Calculations on MnAu2Zn5 [I4/mmm] with r2SCAN meta-GGA yield a shortest Au–Zn distance of 2.64 Å, a shortest Mn–Zn distance of 2.68 Å and a Zn–Zn nearest-neighbor distance of 2.68 Å.
With r2SCAN+U, we obtain for Ni3Ti2Te3O16 [Cm] a shortest Ti–O distance of 1.71 Å, a shortest Te–O distance of 1.88 Å and a shortest Ni–O distance of 2.02 Å.
Calculations on PbCu4(AsO4)3 [P-1] with r2SCAN+U yield a shortest As–O distance of 1.68 Å, a shortest Cu–O distance of 1.91 Å and a shortest Pb–O distance of 2.50 Å.
Calculations on Fe10O9F11 [P1] with r2SCAN+U yield a shortest Fe–O distance of 1.85 Å and a shortest Fe–F distance of 1.99 Å.
With r2SCAN+rVV10, we obtain for Be2(AsO4)(OH)·2H2O [P21/c] a shortest H–O distance of 0.96 Å, a shortest Be–O distance of 1.60 Å and a shortest As–O distance of 1.68 Å.
With r2SCAN+rVV10, we obtain for K3PuSb2Te6 [C2/m] a shortest Sb–Te distance of 3.09 Å, a shortest Pu–Te distance of 3.15 Å and a shortest K–Te distance of 3.46 Å.
Calculations on FeRh2Ir [I-4m2] with r2SCAN meta-GGA yield a shortest Fe–Ir distance of 2.67 Å, a shortest Fe–Rh distance of 2.67 Å and a Rh–Rh nearest-neighbor distance of 2.67 Å.
Calculations on Y3Zn3Ga [Imm2] with r2SCAN meta-GGA yield a shortest Zn–Ga distance of 2.51 Å, a Zn–Zn nearest-neighbor distance of 2.56 Å, a shortest Y–Zn distance of 3.03 Å and a shortest Y–Ga distance of 3.05 Å.
With r2SCAN meta-GGA, we obtain for FrReF6 [R-3m] a shortest Re–F distance of 1.89 Å and a shortest Fr–F distance of 3.19 Å.
With r2SCAN meta-GGA, we obtain for La4Ni2Pd5 [P2/m] a Ni–Ni nearest-neighbor distance of 2.32 Å, a shortest Ni–Pd distance of 2.61 Å, a Pd–Pd nearest-neighbor distance of 2.79 Å and a shortest La–Pd distance of 2.93 Å.
Calculations on MoNi4Pt3 [I4/mmm] with r2SCAN meta-GGA yield a shortest Mo–Ni distance of 2.57 Å and a shortest Ni–Pt distance of 2.57 Å.
Calculations on Ba2Ag2In [P4/mbm] with r2SCAN meta-GGA yield an Ag–Ag nearest-neighbor distance of 2.81 Å, a shortest Ba–Ag distance of 3.29 Å and a shortest Ag–In distance of 3.40 Å.
Calculations on Ba3AcIr2O9 [P63/mmc] with r2SCAN meta-GGA yield a shortest Ir–O distance of 1.94 Å, a shortest Ac–O distance of 2.42 Å and a shortest Ba–O distance of 2.75 Å.
With r2SCAN meta-GGA, we obtain for ScHf2Co4Si4 [Immm] a shortest Co–Si distance of 2.31 Å, a shortest Hf–Si distance of 2.70 Å and a shortest Sc–Si distance of 2.73 Å.
With r2SCAN meta-GGA, we obtain for WPd12 [Im-3] a shortest W–Pd distance of 2.64 Å.
With r2SCAN meta-GGA, we obtain for EuPt4Hg [F-43m] a Pt–Pt nearest-neighbor distance of 2.69 Å, a shortest Pt–Hg distance of 3.16 Å and a shortest Eu–Pt distance of 3.17 Å.
With r2SCAN meta-GGA, we obtain for Ra2SrF6 [Immm] a shortest Sr–F distance of 2.53 Å and a shortest Ra–F distance of 2.73 Å.
Calculations on NaAg(NO3)2 [C2/c] with r2SCAN meta-GGA yield a shortest N–O distance of 1.25 Å, a shortest Na–O distance of 2.35 Å and a shortest Ag–O distance of 2.41 Å.
With r2SCAN meta-GGA, we obtain for Cs3Ca2PuO6 [C2/m] a shortest Pu–O distance of 2.17 Å, a shortest Ca–O distance of 2.43 Å and a shortest Cs–O distance of 3.00 Å.
With r2SCAN meta-GGA, we obtain for Ba2Mg3Al [R-3m] a Mg–Mg nearest-neighbor distance of 3.22 Å, a shortest Mg–Al distance of 3.23 Å and a shortest Ba–Mg distance of 3.75 Å.
With r2SCAN meta-GGA, we obtain for half-Heusler ZrNiPb a shortest Ni–Pb distance of 2.68 Å and a shortest Zr–Ni distance of 2.68 Å.
Calculations on (NH4)4P4S8·2H2O [Pbam] with r2SCAN+rVV10 yield a shortest H–O distance of 0.97 Å, a shortest N–H distance of 1.02 Å and a shortest P–S distance of 1.99 Å.
With r2SCAN+rVV10, we obtain for Na3LaAc2Te6 [C2/m] a shortest La–Te distance of 3.24 Å, a shortest Na–Te distance of 3.26 Å and a shortest Ac–Te distance of 3.31 Å.
With r2SCAN meta-GGA, we obtain for SrLa7 [Immm] a La–La nearest-neighbor distance of 3.61 Å and a Sr–Sr nearest-neighbor distance of 3.80 Å.